DFT results

Li2VNbO6 (P4/m), on the lattice of Li2TaNbO6 by r2SCAN meta-GGA (remark: doubtful) -> effective mass of electrons 0.53 m₀
monoclinic LaTaCl8 (P2, monoclinic) by PBE+D3(BJ) (remark: doubtful) -> hole effective mass (harmonic mean over directions) 4.445 m₀
tetragonal Ta2NbWCo12 (I4/mmm, tetragonal), +1.6% equibiaxial strain in (001) by GGA-PBE -> density of electronic states g(E) within roughly 0.4 eV on either side of the Fermi level 0.982 states/eV per atom
trigonal ordered Ga0.5Al0.5N (P3m1, trigonal), -1% equibiaxial strain in (0001) by GGA-PBE -> cell volume per atom 11.0 Å³ per atom
rhombohedral Mg2TiSiO6 (R3, rhombohedral) by HSE06 hybrid DFT -> calculated E_g 5.12 eV
In5P3Sb2 (Cm), +1.2% biaxial strain in the (001) plane by GGA-PBEsol -> largest P–ligand distance in the first coordination shell 2.603 Å, strain along the (001) plane normal -1.119 %
tetragonal Gd2NiGa10 (I4/mmm, tetragonal) by PBE+U -> magnetic moment per atom 0.00 μB per atom
trigonal ordered Cd0.5Zn0.5O (P3m1, trigonal) by GGA-PBEsol -> cell volume per atom 13.9 Å³ per atom
HfMoTiN3 (P3m1) by PET-OMat-S (machine-learned potential) -> G_VRH 85.27 GPa, modulus of elasticity (Hill average) 229.7 GPa, elastic stiffness constant C11 323.9 GPa, elastic stiffness constant C12 172.8 GPa, elastic stiffness constant C13 233.6 GPa, elastic stiffness constant C33 356.9 GPa
monoclinic BiSbS3 (C2, monoclinic), +1% equibiaxial strain in (001) by r²SCAN+D4 -> cell volume per atom 26.7 Å³ per atom
orthorhombic ordered Sn0.5Si0.5O2 (Pmn21, orthorhombic) by r2SCAN meta-GGA -> cell volume per atom 9.9 Å³ per atom
Ba2BiTaO6 (C2/m) by TPSS -> effective mass of electrons 0.48 m₀